Calculated properties

hafnium mercury telluride (HfHgTe2) (space group R-3m, #166) / optB88-vdW / calculated electronic band gap 0.00 eV
CdBr2 (space group P3m1) / rev-vdW-DF2 / calculated electronic band gap 2.71 eV; vs expt.: CdBr2 (R-3m): band gap 4.5 eV
AlB3N4 (space group P-4m2, #115), (001) in-plane biaxial strain of +1.2% / B1WC / calculated electronic band gap 4.61 eV
scandium indium gallium nitride (ScInGa2N4) (space group P2/m, #10), [001] axis strained uniaxially by +2% / r2SCAN / calculated electronic band gap 1.17 eV
Ti3ZrC2As2 (space group P3m1, #156) / HSE06 / calculated electronic band gap 0.00 eV
beta-Si3N4 (space group P63/m, #176), +1.5% (0001) biaxial strain, out-of-plane dimension fixed / TPSSh / calculated electronic band gap 5.36 eV; vs expt.: unstrained Si3N4 (amorphous): band gap 5.0 eV (298 K)
InAl2NSb2 (space group Cm, #8) / HSE03 / calculated electronic band gap 0.00 eV
CaZr2Co2 (space group I4/mmm) / HISS / calculated electronic band gap 0.00 eV